* a-GaZnO (Ga:Zn = 2:1), Ga atom (bonded to 4 O; 3.86 Å from the defect) at interstitial H (charge -1; as a hydroxyl; nearest metals Zn at 2.3 Å, Ga at 2.4 Å, Zn at 2.9 Å, Ga at 2.9 Å and Ga at 3.1 Å): r²SCAN (remark: such values missed their lab check; a learned potential made the glass; metals trap two of the electrons; includes a lasting rearrangement of the glass; the sign means little, as η is near 1) quadrupole coupling C_Q of ⁷¹Ga 15.0 MHz, field-gradient asymmetry η 0.94
* a-GaZnO (Ga:Zn = 1:1), Ga atom (bonded to 4 O; 3.72 Å from the defect) at an O vacancy (charge +2; the missing O was bonded to 2 Ga and 1 Zn; nearest metals Ga at 2.0 Å, Ga at 2.4 Å, Zn at 2.7 Å, Ga at 3.5 Å and Ga at 3.7 Å): r²SCAN (remark: such values missed their lab check; a learned potential made the glass) quadrupole coupling C_Q of ⁷¹Ga 13.4 MHz, field-gradient asymmetry η 0.74
* amorphous Ga₂O₃, Ga atom (bonded to 5 O; 3.23 Å from the defect) at an O vacancy (charge +2; the missing O was bonded to 3 Ga; nearest metals Ga at 2.1 Å, Ga at 2.1 Å, Ga at 2.2 Å, Ga at 3.1 Å and Ga at 3.1 Å): r²SCAN (remark: such values missed their lab check; a learned potential made the glass) quadrupole coupling C_Q of ⁷¹Ga 14.9 MHz, field-gradient asymmetry η 0.20
* InGaZnO₄ (amorphous, quench rate = 270 K/ps), Ga atom (bonded to 4 O; 3.42 Å from the defect) at an O vacancy with one H 2.1 Å away (charge -1; as H on metal; the missing O was bonded to 1 Ga and 3 Zn; the metals nearest to the vacant site are Ga at 1.7 Å, Zn at 1.8 Å, Zn at 2.0 Å, Zn at 2.6 Å and Zn at 2.7 Å): LAK on r²SCAN geometries (remark: such values missed their lab check; a learned potential made the glass; it may ionize in a larger cell; metals trap two of the electrons, and in HSE06 such forms are almost never as stable as charge +1; includes a lasting rearrangement of the glass) quadrupole coupling C_Q of ⁷¹Ga 20.5 MHz
* amorphous indium gallium zinc oxide with an atomic ratio of In:Ga:Zn = 5:1:6, Ga atom (bonded to 4 O; 3.84 Å from the defect) at an O vacancy (charge +2; the missing O was bonded to 2 In and 2 Zn; nearest metals Zn at 2.2 Å, In at 2.2 Å, Zn at 2.6 Å, In at 2.6 Å and Ga at 3.3 Å): LAK on r²SCAN geometries (remark: such values missed their lab check; a learned potential made the glass) quadrupole coupling C_Q of ⁷¹Ga -7.8 MHz
* amorphous In-Ga-Zn oxide (In:Ga:Zn = 3:2:1), Ga atom (bonded to 5 O at 1.87 to 2.21 Å), defect-free, quenched sample 4: r²SCAN with semicore states (remark: such values missed their lab check; a learned potential made the glass) quadrupole coupling C_Q of ⁷¹Ga 19.1 MHz
* amorphous indium gallium zinc oxide with an atomic ratio of In:Ga:Zn = 1:4:1, Ga atom (bonded to 4 O; 3.04 Å from the defect) at interstitial H (charge +1; as a hydroxyl; nearest metals Ga at 2.4 Å, In at 2.7 Å, Ga at 3.0 Å, Zn at 3.1 Å and Ga at 3.4 Å): HSE06 on r²SCAN geometries (remark: such values missed their lab check; a learned potential made the glass) quadrupole coupling C_Q of ⁷¹Ga -17.2 MHz
* a-InGaO (In:Ga = 1:5), Ga atom (bonded to 5 O at 1.83 to 2.12 Å), quenched sample no. 3, free of defects: r²SCAN with semicore states (remark: such values missed their lab check; a learned potential made the glass) quadrupole coupling C_Q of ⁷¹Ga -25.5 MHz
* a-GaZnO (Ga:Zn = 1:5), Ga atom (bonded to 4 O at 1.83 to 1.87 Å), quenched sample no. 4, free of defects: LAK on r²SCAN geometries (remark: such values missed their lab check; a learned potential made the glass) quadrupole coupling C_Q of ⁷¹Ga -15.3 MHz
* amorphous indium gallium zinc oxide with an atomic ratio of In:Ga:Zn = 1:2:1, Ga atom (neighbours O at 1.86, 1.90 and 1.93 Å; H at 1.54 Å; nearest metal Ga at 3.21 Å; 1.54 Å from the defect) at interstitial H (charge -1; as H on metal; nearest metals Ga at 1.5 Å, Ga at 2.6 Å, Ga at 2.8 Å, Ga at 3.4 Å and Zn at 3.4 Å): r²SCAN (remark: such values missed their lab check; a learned potential made the glass; usually not the lowest form at this charge; includes a lasting rearrangement of the glass) quadrupole coupling C_Q of ⁷¹Ga -28.6 MHz, field-gradient asymmetry η 0.35
* amorphous In-Ga oxide (In:Ga = 1:2), Ga atom (bonded to 4 O at 1.82 to 1.93 Å), defect-free, quenched sample 6: r²SCAN with semicore states (remark: such values missed their lab check; a learned potential made the glass) quadrupole coupling C_Q of ⁷¹Ga 26.2 MHz
* a-GaZnO (Ga:Zn = 5:1), Ga atom (bonded to 5 O; 3.85 Å from the defect) at an O vacancy (charge +2; the missing O was bonded to 3 Ga; nearest metals Ga at 2.3 Å, Ga at 2.3 Å, Ga at 2.9 Å, Ga at 3.0 Å and Zn at 3.3 Å): LAK on r²SCAN geometries (remark: such values missed their lab check; a learned potential made the glass; includes a lasting rearrangement of the glass; the sign means little, as η is near 1) quadrupole coupling C_Q of ⁷¹Ga 7.6 MHz